We ran hybrid DFT (HSE06) on the (B_Ga + Vac_Ga) complex in wurtzite gallium mononitride (charge -2, spin 1/2, about C1 symmetry, nucleus: Ga with 4 N at 1.94 to 2.00 Å, 3.25 Å from the atom with the most spin) and found that its ⁶⁹Ga quadrupole coupling constant is -6.76 MHz, its nuclear quadrupole coupling asymmetry η is 0.81, its ∫(ρ↑ − ρ↓) dV over the atom's Voronoi cell is -0.002 electrons and its Np↑ − Np↓ in the atom's PAW sphere is -0.001 electrons.